{"compound": "C11b Cr2Al", "space_group": "I4/mmm", "system": "at 6 GPa", "method": "r²SCAN", "change in volume [%]": -2.801}